Simulation summary

| Formula | Symmetry | Case | Functional | Result |
|---|---|---|---|---|
| rhombohedral IrSi64 | R-3m, #166 | - | revTPSS | D_calc 2.55 g/cm^3; electronic density of states at the Fermi level N(EF) 0.14 per eV per atom |
| tetragonal DyPd2Si2 | I4/mmm, #139 | - | r²SCAN | D_calc 8.48 g/cm^3; energy relative to competing phases -68 meV atom⁻¹; electronic density of states at the Fermi level N(EF) 0.42 per eV per atom |
| Ca2MnWO6 | P21/c | - | r2SCAN+U | heat of formation -2.79 eV per atom |
| Ca7MgMo8O32 | I-4 | - | r2SCANh | calculated VBM–CBM gap 4.57 eV |
| cubic Cd3BeTe4 | P-43m, #215 | - | G₀W₀@r2SCAN | calculated difference between the direct and fundamental G0W0 band gaps without excitonic effects 0.00 eV |
| Na2SiTeO6 | R3 | - | r²SCAN | heat of formation -1.97 eV per atom |
| monoclinic Y4Ni3Zn | Pm, #6 | - | r²SCAN | net magnetic moment μ 0.00 μB per atom |
| tetragonal CuRh2O4 | I4_1/amd, #141 | - | HSE06 | heat of formation -0.85 eV per atom |
| orthorhombic Y5Ge2Sb2 | Cmce, #64 | - | r2SCAN+rVV10 | heat of formation -1.17 eV per atom |
| orthorhombic Ca2Au5Zn5 | Pmmm, #47 | (010) facet | r²SCAN | surface energy 0.97 J/m² |
| trigonal TiV3Al2C2 | P3m1, #156 | (0001) facet | BEEF-vdW, on RPBE's structures | BEEF-vdW hydrogen adsorption energy E_ads -1.22 eV; BEEF-vdW-computed energy of adsorption for OH -2.86 eV; BEEF-vdW adsorption energy of H relative to that of OH 1.63 eV |
| CuPt-ordered In0.5Ga0.5P | R3m, #160 | carriers: electrons | HSE06 with spin-orbit coupling where it matters, at 300 K | density of states effective mass for electrons mde with the HSE06 hybrid functional 0.12 m₀ |